Relaxed structures from a DFT study of Hf on Si's site near the interface of HfO2 on Si(001)

They can include metastable forms and reference structures, such as a clean host or a free molecule. Learned potentials proposed many of the starting structures, and made any amorphous part.

A periodic cell (H4Hf40O90Si103, charge +2), relaxed in r2SCAN:
237
Lattice="10.8885 0 0 0 10.8885 0 -0.3885 -0.5417 31.6355" pbc="T T T"
O 1.684 9.499 0.031
O 6.789 9.649 0.164
O 1.358 4.183 0.275
Si 0.364 10.436 0.308
Si 7.761 8.302 0.355
Si 2.497 3.014 0.528
Si 0.13 5.23 0.6
Si 2.712 8.367 0.617
Si 5.883 -0.004 0.758
Si 6.021 4.816 0.759
Si 7.726 3.076 0.966
Si 9.569 9.329 1.513
Si 1.284 1.315 1.667
Si 1.428 6.784 1.815
Si 4.149 3.951 1.927
Si 6.764 6.763 1.873
Si 4.162 9.653 1.905
Si 9.494 4.16 2.005
Si 7.111 1.255 2.396
Si 2.66 0.084 3.163
Si -0.025 2.678 3.154
Si 2.743 5.392 3.216
Si -0.007 8.059 3.162
Si 5.327 8.091 3.215
Si 8.134 5.539 3.327
Si 5.441 2.615 3.411
Hf 9.053 9.884 4.009
Si 9.258 1.572 4.428
Si 1.282 4.09 4.532
Si 1.243 9.599 4.501
Si 6.548 9.576 4.53
Si 6.679 4.186 4.644
Si 3.93 6.834 4.607
Si 3.93 1.378 4.673
Si 9.463 6.871 4.668
Si 10.722 0.068 5.917
Si -0.065 5.451 5.947
Si 2.544 8.201 5.932
Si 5.271 -0.004 5.995
Si 2.59 2.782 5.967
Si 8.011 2.806 5.986
Si 5.277 5.499 5.981
Si 8.006 8.216 5.992
Si 1.194 1.442 7.29
Si 6.656 1.383 7.31
Si 9.414 4.136 7.304
Si 1.236 6.826 7.33
Si 6.633 6.842 7.333
Si 3.901 9.535 7.315
Si 9.368 9.591 7.329
Si 3.94 4.121 7.353
Si 2.533 0.02 8.628
Si 8.037 5.486 8.642
Si 7.997 0.04 8.702
Si 5.293 2.736 8.683
Si 10.723 2.763 8.676
Si 2.58 5.471 8.716
Si 5.266 8.196 8.68
Si 10.733 8.181 8.668
Si 3.879 1.377 10.012
Si 9.374 1.406 10.035
Si 6.67 4.133 9.994
Si 9.357 6.824 10.04
Si 6.61 9.548 10.046
Si 1.205 9.559 10.007
Si 1.196 4.098 10.058
Si 3.95 6.824 10.066
Si -0.137 0.039 11.36
Si 5.213 0.012 11.387
Si 2.543 2.72 11.415
Si 8.02 2.797 11.362
Si 5.31 5.436 11.398
Si 10.72 5.459 11.415
Si 7.94 8.137 11.383
Si 2.56 8.197 11.375
Si 6.569 1.475 12.629
Si 9.347 9.54 12.603
Si 3.937 4.073 12.741
Si 1.238 6.813 12.734
Si 1.188 1.366 12.809
Si 9.36 4.104 12.805
Si 6.62 6.767 12.825
Si 3.873 9.528 12.798
Si 7.966 0.084 13.813
Si 10.676 8.181 13.964
Si 5.261 2.728 14.146
Si 2.637 5.449 14.104
Si 5.2 8.115 14.147
Si 2.529 0.003 14.202
Si -0.141 2.762 14.178
Si 7.983 5.398 14.219
Si 6.662 9.624 15.147
Si 9.217 1.355 15.305
Si 9.455 6.793 15.413
Si 1.106 9.447 15.433
Si 1.298 4.122 15.517
Si 3.948 1.331 15.567
Si 6.584 4.046 15.619
Si 3.907 6.755 15.649
Si 8.077 8.354 16.425
Si 10.295 -0.272 16.544
Si 0.322 5.892 16.718
Si 1.965 7.648 16.665
Si 5.527 0 16.75
Si 7.659 2.31 16.806
Si 2.886 2.98 16.893
Si 5.12 5.219 17.105
O 9.147 9.497 17.177
O 6.612 1.121 17.328
O 6.93 7.659 17.299
O 4.004 4.036 17.566
O 4.964 9.893 17.941
O 10.545 0.437 18.003
H 8.359 2.85 17.995
H 2.136 8.086 18.066
O -0.041 5.421 18.215
O 2.329 2.328 18.284
O 5.713 5.763 18.53
Hf 5.94 7.987 19.031
Hf 9.191 10.214 19.285
Hf 0.954 1.381 19.439
O 7.686 8.961 19.385
O 1.622 10.272 19.503
O 3.866 7.86 19.55
Hf 3.624 9.968 19.672
O 10.531 2.822 19.761
O 8.522 6.134 19.811
O 8.037 0.871 19.858
O 4.274 1.033 19.918
Hf 10.059 4.84 19.938
O 5.927 2.991 19.987
Hf 3.895 3.145 20.164
O 10.082 8.714 20.259
Hf 6.781 4.937 20.421
O 2.43 4.526 20.456
O 8.452 3.754 20.621
O 5.444 9.697 20.585
Hf 6.195 0.876 20.74
O 10.443 0.355 20.763
O 6.476 7.126 20.756
O 2.039 1.941 21.046
O 4.765 5.03 21.021
Hf 3.279 6.575 21.099
Hf 8.36 7.825 21.151
Hf 9.156 1.992 21.346
Hf 0.808 9.537 21.432
O 0.294 5.241 21.512
O 1.464 7.606 21.548
O 2.894 10.043 21.601
O 7.577 9.852 21.87
O 7.26 1.923 22.145
O 4.019 2.834 22.201
Hf 1.604 3.767 22.246
O 4.351 7.634 22.294
O 9.076 6.299 22.384
O 10.61 2.786 22.536
O 6.846 4.903 22.469
O 5.216 0.434 22.615
Hf 3.177 0.845 22.692
Hf 5.656 9.05 22.701
O 10.107 8.684 22.8
O 2.987 5.38 22.901
Hf 0.1 6.719 22.966
Hf 4.969 4.472 23.194
O 0.995 -0.335 23.255
O 7.371 7.928 23.255
O 9.146 0.743 23.394
O 1.99 2.203 23.64
Hf 8.57 9.714 23.693
Hf 0.16 1.428 24.05
O 0.801 4.99 24.019
Hf 7.766 5.97 23.989
Hf 6.759 1.458 24.055
O 1.58 7.661 24.311
O 3.266 -0.287 24.439
O 5.967 3.208 24.383
O 6.602 10.325 24.429
O 5.654 5.947 24.482
O 4.927 8.522 24.709
O 9.862 6.609 24.805
Hf 2.563 5.913 24.903
O 3.614 4.166 25.062
O 8.483 4.368 25.169
Hf 1.604 9.535 25.158
O 0.19 2.803 25.503
O 5.097 1.306 25.598
Hf 10.445 4.739 25.717
O 8.781 9.556 25.685
O 0.693 0.353 25.763
O 7.942 1.475 25.758
Hf 4.79 10.228 25.802
O 7.571 6.948 25.872
Hf 5.59 7.19 26.08
Hf 4.325 2.943 26.411
O 1.348 5.526 26.494
O 3.584 6.728 26.484
Hf 9.339 7.708 26.53
O 0.284 8.672 26.664
O 3.053 9.374 26.662
Hf 7.724 3.269 26.81
O 5.869 4.184 26.88
O 6.141 9.144 27.032
Hf 7.964 -0.136 27.268
Hf 0.426 1.778 27.317
O 2.438 2.645 27.329
O 9.712 3.321 27.32
O 9.868 5.937 27.482
O 9.783 0.427 27.836
O 4.419 0.3 27.994
O 7.081 1.713 28.029
Hf 2.201 6.507 28.061
O 5.91 6.737 28.148
O 8.853 8.826 28.195
O 1.394 0.136 28.488
Hf -0.13 9.637 28.598
Hf 3.022 9.821 28.58
O 4.674 2.921 28.723
O 7.78 4.337 28.698
O 3.593 5.236 28.772
Hf 5.782 4.849 28.867
O 1.617 8.316 28.888
Hf 9.999 4.547 28.982
O 6.947 -0.456 29.117
O 0.455 2.874 29.086
Hf 6.347 8.493 29.137
Hf 2.438 3.517 29.158
O 1.114 5.246 29.171
Hf 5.624 1.14 29.291
O 4.46 8.811 29.55
O 7.402 7.294 30.451
O 10.273 10.145 30.479
O 2.778 2.274 30.706
O 5.521 4.614 30.828
O 9.804 5.057 30.913
O 5.171 0.498 31.2
H 7.647 2.073 31.2
H 2.986 7.073 31.154

A periodic cell (H4Hf40O90Si103, charge +2), relaxed in r2SCAN:
237
Lattice="10.8885 0 0 0 10.8885 0 -0.3885 -0.5417 31.6355" pbc="T T T"
O 1.267 9.385 0.203
O 1.178 4.19 0.309
Si 7.589 8.5 0.411
Si 0.14 10.56 0.392
Si 5.25 10.741 0.351
Si 2.398 3.119 0.514
Si 7.46 3.29 0.64
Si 10.834 5.219 0.631
Si 5.857 5.077 0.67
Si 2.344 8.253 0.681
Si 6.5 1.414 1.613
Si 1.265 1.358 1.664
Si 9.273 9.624 1.768
Si 9.297 4.039 1.919
Si 3.954 4.234 1.859
Si 6.717 6.848 1.9
Si 3.904 9.514 1.865
Si 1.067 6.806 1.965
Si 10.764 2.641 3.121
Si 2.55 0.027 3.163
Si 5.155 2.769 3.222
Si 5.233 8.103 3.211
Si 10.569 8.257 3.249
Si 2.539 5.493 3.28
Si 8.075 5.5 3.282
Hf 7.004 0.999 4.129
Si 9.539 1.231 4.509
Si 1.219 4.013 4.523
Si 6.707 9.36 4.507
Si 1.192 9.537 4.546
Si 3.9 1.314 4.605
Si 6.665 4.083 4.568
Si 3.914 6.787 4.625
Si 9.402 6.808 4.673
Si 10.802 5.405 5.922
Si 2.535 8.151 5.926
Si 5.276 -0.092 5.968
Si 10.771 -0.049 5.998
Si 2.563 2.702 5.957
Si 8.083 2.721 5.951
Si 5.275 5.402 5.967
Si 8.004 8.123 6.003
Si 1.232 1.33 7.322
Si 6.676 1.315 7.302
Si 3.922 4.048 7.329
Si 9.447 4.076 7.308
Si 1.227 6.767 7.327
Si 6.653 6.751 7.322
Si 3.903 9.452 7.324
Si 9.376 9.488 7.333
Si 8.034 5.405 8.648
Si 2.586 -0.027 8.662
Si 8.024 -0.046 8.695
Si 5.297 2.683 8.669
Si 10.758 2.684 8.673
Si 2.579 5.413 8.705
Si 5.289 8.11 8.671
Si 10.733 8.116 8.681
Si 3.928 1.309 10.034
Si 9.389 1.342 10.029
Si 6.686 4.057 9.999
Si 9.382 6.743 10.044
Si 1.234 9.485 10.007
Si 6.625 9.48 10.039
Si 1.208 4.04 10.059
Si 3.954 6.764 10.06
Si 5.255 -0.051 11.405
Si -0.107 -0.019 11.352
Si 2.571 2.667 11.412
Si 8.044 2.733 11.368
Si 5.327 5.383 11.393
Si 10.743 5.399 11.427
Si 2.582 8.14 11.386
Si 7.967 8.075 11.376
Si 6.606 1.414 12.646
Si 9.377 9.482 12.597
Si 3.961 4.023 12.742
Si 1.262 6.76 12.744
Si 1.216 1.312 12.805
Si 9.385 4.049 12.811
Si 6.645 6.716 12.821
Si 3.901 9.474 12.806
Si 8.009 0.03 13.823
Si 10.707 8.139 13.972
Si 5.293 2.685 14.149
Si 2.665 5.404 14.109
Si 2.561 -0.042 14.207
Si -0.107 2.714 14.179
Si 8.013 5.357 14.221
Si 5.236 8.071 14.154
Si 6.694 9.584 15.158
Si 9.255 1.313 15.309
Si 9.48 6.76 15.42
Si 1.135 9.411 15.442
Si 1.324 4.084 15.52
Si 3.977 1.299 15.572
Si 6.611 4.015 15.622
Si 3.937 6.717 15.649
Si 8.119 8.332 16.446
Si 10.337 10.592 16.565
Si 0.349 5.858 16.722
Si 1.996 7.61 16.669
Si 5.562 -0.023 16.755
Si 7.699 2.283 16.802
Si 2.918 2.955 16.897
Si 5.151 5.197 17.112
O 9.189 9.476 17.194
O 6.652 1.095 17.326
O 6.972 7.639 17.32
O 4.035 4.014 17.562
O 10.585 0.429 18.017
H 8.404 2.824 17.988
O 4.999 9.884 17.953
H 2.174 8.039 18.073
O -0.011 5.404 18.224
O 2.349 2.315 18.283
O 5.734 5.754 18.535
Hf 5.968 7.998 19.037
Hf 9.222 10.233 19.305
O 7.712 8.983 19.39
Hf 0.988 1.397 19.464
O 1.66 10.29 19.529
O 3.9 7.884 19.564
Hf 3.663 9.995 19.698
O 10.567 2.838 19.78
O 8.568 6.151 19.828
O 8.078 0.903 19.87
O 4.323 1.055 19.921
O 5.969 3.014 20.007
Hf 10.103 4.858 19.967
Hf 3.939 3.164 20.202
O 10.111 8.741 20.286
Hf 6.822 4.953 20.436
O 2.475 4.549 20.474
O 5.481 9.717 20.606
O 8.495 3.777 20.651
O 6.512 7.131 20.746
O 10.477 0.377 20.779
Hf 6.24 0.888 20.757
O 4.808 5.055 21.046
O 2.083 1.964 21.068
Hf 3.323 6.611 21.122
Hf 8.385 7.848 21.158
Hf 9.197 2.01 21.375
O 0.343 5.279 21.534
Hf 0.847 9.576 21.467
O 1.512 7.645 21.57
O 2.938 10.071 21.626
O 7.618 9.904 21.868
O 7.289 1.948 22.165
O 4.056 2.869 22.235
Hf 1.651 3.808 22.273
O 4.406 7.666 22.315
O 9.129 6.342 22.399
O 6.892 4.939 22.487
O 5.238 0.458 22.633
O -0.232 2.828 22.552
Hf 3.195 0.869 22.732
Hf 5.693 9.103 22.727
O 10.165 8.732 22.828
O 3.027 5.434 22.918
Hf 0.149 6.768 22.985
Hf 5.011 4.525 23.209
O 7.412 7.968 23.233
O 1.05 -0.257 23.264
O 9.205 0.781 23.383
O 2.032 2.255 23.675
Hf 8.612 9.764 23.698
O 0.854 5.044 24.047
Hf 7.826 6.017 23.997
Hf 0.199 1.481 24.076
Hf 6.77 1.491 24.069
O 1.619 7.733 24.341
O 5.995 3.26 24.418
O 6.671 10.359 24.43
O 3.282 -0.265 24.477
O 5.713 5.997 24.499
O 4.965 8.589 24.735
O 9.924 6.665 24.827
Hf 2.608 5.998 24.925
O 3.649 4.237 25.06
O 8.536 4.428 25.197
Hf 1.642 9.584 25.247
O 5.099 1.335 25.535
O 0.235 2.863 25.534
O 7.99 1.518 25.747
Hf 10.505 4.807 25.746
O 8.873 9.625 25.692
O 0.712 0.403 25.795
O 7.638 7.05 25.828
Hf 4.777 10.276 25.859
Hf 5.661 7.257 26.074
Hf 4.368 2.993 26.36
O 1.397 5.659 26.528
O 3.652 6.827 26.475
Hf 9.393 7.775 26.555
Hf 7.775 3.299 26.806
O 0.34 8.708 26.759
O 3.049 9.469 26.765
O 5.907 4.198 26.88
O 6.237 9.221 27.036
Hf 7.994 -0.12 27.271
Hf 0.462 1.828 27.347
O 2.5 2.704 27.321
O 9.748 3.38 27.349
O 9.879 5.992 27.496
O 4.464 0.351 27.887
O 9.801 0.498 27.86
O 7.044 1.712 27.971
Hf 2.297 6.681 28.083
O 6.139 6.743 28.102
O 8.863 8.901 28.208
O 1.415 0.219 28.545
O 7.799 4.331 28.729
O 3.649 5.317 28.663
Hf -0.089 9.725 28.672
O 4.713 2.981 28.793
Hf 5.836 4.903 28.841
Hf 3.112 9.922 28.77
Hf 10.067 4.627 28.992
O 1.638 8.467 29.022
O 0.52 2.986 29.084
Hf 2.494 3.645 29.115
Hf 6.403 8.503 29.129
O 6.916 -0.412 29.197
Hf 5.594 1.175 29.222
O 1.176 5.381 29.171
O 4.425 8.485 29.231
O 10.168 10.274 30.522
O 4.308 -0.03 30.584
O 7.552 7.491 30.552
O 2.773 2.48 30.736
H 7.346 2.444 30.816
O 5.337 4.999 30.778
O 9.732 5.121 30.905
H 2.589 7.02 31.165
O 6.013 9.066 31.608

A periodic cell (H4Hf40O90Si103, charge +2), relaxed in r2SCAN:
237
Lattice="10.8885 0 0 0 10.8885 0 -0.3885 -0.5417 31.6355" pbc="T T T"
O 1.496 9.404 0.097
O 1.147 4.108 0.302
Si 7.572 8.314 0.303
Si 0.212 10.397 0.338
Si 5.221 10.618 0.333
Si 2.378 3.057 0.55
Si 7.392 3.162 0.715
Si 5.797 4.998 0.725
Si 10.826 5.148 0.655
Si 2.423 8.179 0.672
Si 9.386 9.289 1.502
Si 1.196 1.279 1.687
Si 6.197 1.391 1.672
Si 3.929 4.148 1.927
Si 1.11 6.744 1.948
Si 6.672 6.808 1.905
Si 3.916 9.454 1.914
Si 9.26 3.978 1.96
Hf 8.413 0.526 2.639
Si 2.551 0.021 3.179
Si 10.72 2.595 3.219
Si 10.631 8.169 3.19
Si 5.161 2.724 3.292
Si 2.596 5.513 3.269
Si 8.045 5.49 3.298
Si 5.384 8.231 3.272
Si 6.873 9.777 4.348
Si 1.205 4.065 4.534
Si 1.16 9.544 4.518
Si 3.874 1.332 4.627
Si 6.634 4.087 4.574
Si 9.37 6.847 4.645
Si 3.968 6.877 4.601
Si 9.424 1.38 4.822
Si 5.37 -0.004 5.86
Si 10.758 5.454 5.931
Si 2.549 8.211 5.918
Si 7.986 8.295 5.875
Si 10.794 -0.026 6.028
Si 2.54 2.733 5.958
Si 8.007 2.798 6.006
Si 5.287 5.47 5.952
Si 6.674 6.88 7.24
Si 3.967 9.559 7.231
Si 1.233 1.373 7.338
Si 6.646 1.368 7.296
Si 3.924 4.097 7.3
Si 9.392 4.143 7.317
Si 1.231 6.814 7.292
Si 9.369 9.522 7.323
Si 2.623 0.017 8.644
Si 8.029 5.529 8.633
Si 5.279 8.185 8.631
Si 8.007 0.015 8.684
Si 5.29 2.734 8.67
Si 10.733 2.749 8.666
Si 2.572 5.457 8.689
Si 10.737 8.163 8.676
Si 3.928 1.367 10.027
Si 9.385 1.389 10.01
Si 1.207 4.083 10.039
Si 6.679 4.14 9.958
Si 3.96 6.817 10.015
Si 9.385 6.809 10.044
Si 1.249 9.54 9.973
Si 6.624 9.526 10.015
Si -0.107 0.03 11.341
Si 8.033 2.798 11.345
Si 5.255 -0.001 11.405
Si 2.563 2.714 11.419
Si 5.321 5.442 11.383
Si 10.74 5.445 11.428
Si 7.962 8.139 11.388
Si 2.583 8.184 11.368
Si 6.609 1.466 12.621
Si 9.388 9.53 12.591
Si 3.965 4.07 12.723
Si 1.272 6.798 12.723
Si 1.212 1.352 12.795
Si 9.382 4.089 12.794
Si 6.645 6.761 12.808
Si 3.898 9.515 12.783
Si 8.016 0.085 13.841
Si 10.712 8.177 13.978
Si 5.299 2.729 14.149
Si 2.668 5.444 14.119
Si 2.554 -0.009 14.205
Si -0.119 2.75 14.181
Si 8.005 5.396 14.224
Si 5.226 8.113 14.157
Si 6.678 9.632 15.137
Si 9.255 1.362 15.33
Si 9.477 6.792 15.406
Si 1.136 9.444 15.447
Si 3.977 1.335 15.538
Si 1.311 4.121 15.501
Si 6.613 4.05 15.62
Si 3.936 6.758 15.652
Si 8.098 8.368 16.46
Si 10.327 -0.269 16.578
Si 0.346 5.895 16.746
Si 2 7.651 16.687
Si 5.555 0.01 16.771
Si 7.694 2.325 16.83
Si 2.906 2.982 16.899
Si 5.148 5.226 17.12
O 9.17 9.502 17.183
O 6.639 1.133 17.32
O 6.941 7.661 17.296
O 4.025 4.042 17.531
O 4.986 9.905 17.935
O 10.577 0.43 18.034
H 8.378 2.863 18.027
H 2.186 8.079 18.088
O -0.004 5.415 18.234
O 2.335 2.313 18.258
O 5.736 5.764 18.538
Hf 5.974 7.992 19.069
Hf 9.225 10.23 19.331
O 7.732 8.957 19.377
Hf 0.997 1.398 19.479
O 1.665 10.289 19.524
O 3.909 7.88 19.563
Hf 3.666 9.992 19.707
O 10.57 2.834 19.771
O 8.571 6.13 19.824
O 8.078 0.898 19.872
O 4.331 1.052 19.913
O 5.984 3.006 20.012
Hf 10.109 4.848 19.988
Hf 3.954 3.159 20.241
O 10.124 8.73 20.294
O 2.487 4.541 20.478
Hf 6.839 4.938 20.463
O 5.504 9.706 20.585
O 8.511 3.764 20.677
O 10.484 0.371 20.785
Hf 6.242 0.884 20.769
O 6.527 7.118 20.759
O 2.094 1.961 21.068
O 4.821 5.043 21.056
Hf 3.329 6.6 21.136
Hf 8.402 7.839 21.178
Hf 9.203 1.994 21.398
O 0.36 5.269 21.542
Hf 0.857 9.563 21.474
O 1.523 7.633 21.567
O 2.949 10.055 21.622
O 7.655 9.871 21.855
O 7.299 1.923 22.183
O 4.066 2.853 22.248
Hf 1.662 3.802 22.293
O 4.42 7.658 22.309
O 9.146 6.326 22.397
O 6.91 4.912 22.498
O 5.24 0.433 22.622
O -0.223 2.82 22.552
Hf 3.198 0.846 22.749
Hf 5.713 9.088 22.738
O 10.188 8.72 22.842
O 3.035 5.423 22.926
Hf 0.168 6.754 23.001
O 1.07 -0.252 23.248
Hf 5.02 4.516 23.229
O 7.434 7.949 23.238
O 9.221 0.767 23.394
O 2.042 2.25 23.678
Hf 8.625 9.748 23.716
Hf 7.854 5.988 24.015
Hf 0.21 1.475 24.089
Hf 6.785 1.474 24.103
O 0.865 5.026 24.06
O 1.638 7.713 24.33
O 5.979 3.232 24.415
O 6.682 10.337 24.402
O 3.292 -0.268 24.477
O 5.743 5.976 24.495
O 4.972 8.576 24.72
O 9.936 6.639 24.831
Hf 2.613 5.981 24.954
O 3.67 4.232 25.076
O 8.551 4.403 25.227
Hf 1.639 9.563 25.247
O 0.255 2.855 25.539
O 5.124 1.307 25.571
O 8.845 9.601 25.704
O 0.722 0.396 25.786
O 7.991 1.493 25.771
Hf 10.527 4.797 25.776
O 7.657 7.03 25.826
Hf 4.765 10.249 25.872
Hf 5.677 7.237 26.066
Hf 4.391 2.977 26.38
O 3.677 6.814 26.472
O 1.424 5.658 26.561
Hf 9.404 7.75 26.567
O 0.329 8.714 26.695
O 3.036 9.46 26.75
Hf 7.816 3.262 26.86
O 5.949 4.14 26.909
O 6.204 9.161 27.037
Hf 8.009 -0.166 27.318
O 2.527 2.68 27.336
Hf 0.488 1.819 27.355
O 9.796 3.378 27.369
O 9.901 5.982 27.518
O 4.483 0.285 27.908
O 9.811 0.497 27.854
O 7.081 1.659 28.027
Hf 2.399 6.668 28.136
O 6.124 6.683 28.063
O 8.905 8.89 28.205
O 1.435 0.207 28.518
Hf -0.076 9.705 28.645
O 3.709 5.249 28.665
O 4.74 2.915 28.801
O 7.837 4.288 28.751
Hf 3.085 9.901 28.78
Hf 5.88 4.859 28.882
Hf 10.131 4.618 29.024
O 1.599 8.443 28.975
O 0.557 2.962 29.097
O 4.266 8.29 29.126
Hf 6.256 8.429 29.12
Hf 2.535 3.598 29.152
O 1.238 5.358 29.2
O 6.897 10.382 29.193
Hf 5.613 1.115 29.253
O 7.36 7.268 30.418
O 4.292 -0.197 30.527
O 10.24 10.229 30.491
O 2.772 2.415 30.772
O 5.341 4.856 30.806
H 7.333 2.341 30.893
O 9.739 5.081 30.926
H 2.727 6.936 31.192
O 6.01 8.965 31.547

A periodic cell (H4Hf40O90Si103, charge +2), relaxed in r2SCAN:
237
Lattice="10.8885 0 0 0 10.8885 0 -0.3885 -0.5417 31.6355" pbc="T T T"
O 1.291 4.228 0.276
Si 0.496 10.448 0.284
Si 2.462 3.102 0.57
Si 0.079 5.286 0.628
Si 7.844 8.412 0.551
Si 7.577 3.397 0.735
Si 5.905 5.104 0.71
Si 2.703 8.342 0.655
Si 5.677 0.09 0.81
O 7.037 9.916 0.886
Si 9.882 9.147 1.504
Si 1.293 1.351 1.692
Si 4.055 4.187 1.923
Si 1.307 6.878 1.898
Si 9.428 4.143 1.967
Si 6.772 6.859 1.987
Si 4.121 9.607 1.991
Si 6.671 1.791 2.124
Hf 8.041 10.584 2.729
Si 2.633 0.08 3.205
Si 10.764 2.623 3.168
Si 2.662 5.5 3.267
Si 8.129 5.52 3.359
Si 10.842 8.125 3.351
Si 5.373 8.169 3.359
Si 5.219 2.883 3.485
Si 9.325 1.307 4.501
Si 1.249 4.058 4.518
Si 1.268 9.607 4.601
Si 3.922 1.376 4.688
Si 6.707 4.197 4.718
Si 3.951 6.847 4.672
Si 9.457 6.834 4.724
Si 6.726 9.522 4.722
Si 10.729 0.033 5.942
Si 8.07 2.708 5.949
Si 5.322 0.014 5.999
Si 2.559 2.75 5.992
Si -0.065 5.407 5.968
Si 2.587 8.218 5.996
Si 5.319 5.507 6.06
Si 8.069 8.172 6.059
Si 1.181 1.387 7.315
Si 6.685 1.386 7.334
Si 9.41 4.084 7.304
Si 1.24 6.815 7.34
Si 3.951 9.558 7.347
Si 3.932 4.106 7.353
Si 6.681 6.851 7.398
Si 9.416 9.567 7.361
Si 2.565 0.021 8.664
Si 8.023 0.012 8.719
Si 5.307 2.727 8.7
Si 10.742 2.737 8.699
Si 8.054 5.441 8.673
Si 2.586 5.458 8.731
Si 5.295 8.198 8.72
Si 10.751 8.166 8.706
Si 3.897 1.375 10.033
Si 9.38 1.395 10.047
Si 6.675 4.118 10.016
Si 1.23 9.546 10.024
Si 1.197 4.093 10.069
Si 3.954 6.824 10.072
Si 9.375 6.801 10.055
Si 6.63 9.551 10.075
Si -0.121 0.027 11.374
Si 5.233 0.006 11.42
Si 2.554 2.714 11.435
Si 8.028 2.778 11.389
Si 5.317 5.433 11.412
Si 10.732 5.446 11.444
Si 7.958 8.121 11.403
Si 2.574 8.186 11.402
Si 9.361 9.531 12.611
Si 6.573 1.473 12.652
Si 3.944 4.074 12.749
Si 1.246 6.806 12.748
Si 1.194 1.361 12.816
Si 9.366 4.096 12.818
Si 6.627 6.763 12.834
Si 3.881 9.525 12.811
Si 7.982 0.073 13.836
Si 10.688 8.177 13.985
Si 2.645 5.445 14.126
Si 2.535 -0.003 14.216
Si 5.269 2.728 14.168
Si -0.137 2.753 14.195
Si 7.985 5.39 14.234
Si 5.207 8.109 14.167
Si 6.659 9.626 15.151
Si 9.219 1.358 15.321
Si 9.455 6.788 15.415
Si 1.114 9.446 15.448
Si 1.296 4.12 15.521
Si 3.949 1.333 15.568
Si 6.59 4.045 15.633
Si 3.909 6.757 15.663
Si 8.077 8.352 16.441
Si 10.298 -0.275 16.552
Si 0.323 5.894 16.731
Si 1.968 7.649 16.684
Si 5.529 0 16.763
Si 7.662 2.309 16.828
Si 2.886 2.982 16.905
Si 5.123 5.218 17.114
O 9.149 9.494 17.178
O 6.611 1.119 17.339
O 6.922 7.65 17.293
O 4.007 4.035 17.573
O 4.96 9.887 17.937
O 10.542 0.435 18.01
H 8.357 2.848 18.02
H 2.128 8.08 18.088
O -0.033 5.417 18.225
O 2.333 2.327 18.293
O 5.717 5.761 18.535
Hf 5.937 7.984 19.034
Hf 9.189 10.213 19.289
Hf 0.952 1.377 19.442
O 7.688 8.954 19.371
O 3.865 7.855 19.541
O 1.619 10.268 19.498
Hf 3.618 9.963 19.67
O 8.038 0.873 19.848
O 10.532 2.819 19.759
O 8.519 6.128 19.796
O 4.271 1.026 19.907
Hf 10.056 4.836 19.943
O 5.926 2.985 19.973
Hf 3.893 3.139 20.155
O 10.085 8.709 20.249
O 2.428 4.518 20.446
Hf 6.782 4.933 20.41
O 8.45 3.749 20.617
O 5.445 9.69 20.571
Hf 6.194 0.875 20.727
O 10.442 0.35 20.763
O 6.479 7.124 20.752
O 2.037 1.931 21.045
O 4.765 5.023 21.007
Hf 3.275 6.567 21.087
Hf 8.364 7.82 21.143
Hf 9.157 1.986 21.346
Hf 0.806 9.53 21.43
O 0.301 5.237 21.506
O 1.464 7.601 21.535
O 2.892 10.037 21.598
O 7.588 9.847 21.845
O 7.257 1.919 22.13
O 4.014 2.831 22.191
Hf 1.605 3.761 22.243
O 4.352 7.627 22.276
O 9.081 6.289 22.366
O 10.609 2.785 22.534
O 6.848 4.905 22.451
O 5.214 0.427 22.598
Hf 3.177 0.843 22.685
Hf 5.659 9.043 22.681
O 10.105 8.674 22.785
O 2.986 5.376 22.887
Hf 0.104 6.713 22.957
Hf 4.972 4.468 23.174
O 7.376 7.925 23.236
O 0.984 -0.339 23.25
O 9.146 0.745 23.375
O 1.988 2.199 23.636
Hf 8.57 9.715 23.677
Hf 6.765 1.462 24.043
O 0.803 4.981 24.01
Hf 7.775 5.963 23.972
Hf 0.16 1.426 24.05
O 5.981 3.216 24.347
O 1.58 7.658 24.294
O 3.252 -0.279 24.43
O 6.613 10.328 24.406
O 5.654 5.948 24.457
O 4.915 8.538 24.673
O 9.866 6.597 24.789
Hf 2.563 5.911 24.884
O 3.613 4.159 25.048
O 8.483 4.367 25.163
Hf 1.598 9.53 25.157
O 0.197 2.8 25.507
O 5.094 1.32 25.565
O 7.956 1.485 25.736
Hf 10.443 4.731 25.714
O 8.803 9.559 25.664
O 0.689 0.35 25.76
O 7.574 6.961 25.835
Hf 4.776 10.244 25.781
Hf 5.589 7.2 26.03
Hf 4.309 2.942 26.403
O 3.586 6.747 26.449
O 1.345 5.534 26.474
Hf 9.346 7.704 26.511
O 0.29 8.658 26.645
O 3.048 9.385 26.657
Hf 7.724 3.273 26.812
O 5.858 4.155 26.862
O 6.153 9.154 26.964
Hf 7.977 -0.13 27.232
Hf 0.43 1.776 27.323
O 2.447 2.634 27.345
O 9.711 3.327 27.324
O 9.864 5.935 27.475
O 9.784 0.426 27.832
O 4.425 0.296 27.945
O 7.084 1.704 27.994
Hf 2.199 6.516 28.029
O 5.964 6.714 28.09
O 8.857 8.809 28.177
O 1.393 0.138 28.479
Hf -0.129 9.632 28.594
Hf 3.024 9.822 28.585
O 7.759 4.338 28.711
O 3.585 5.214 28.667
O 4.696 2.92 28.783
Hf 5.758 4.852 28.852
O 1.615 8.323 28.863
Hf 10.012 4.557 28.993
Hf 6.341 8.492 29.028
O 6.964 -0.464 29.072
O 0.456 2.883 29.088
Hf 2.434 3.531 29.17
O 1.12 5.261 29.163
Hf 5.628 1.119 29.253
O 4.464 8.741 29.467
O 10.325 10.123 30.478
O 7.244 7.654 30.621
O 2.775 2.354 30.757
O 5.363 4.973 30.794
O 9.786 5.112 30.904
O 5.043 0.223 31.005
H 7.387 2.331 30.962
H 2.997 7.003 31.234
O 1.474 9.04 31.598
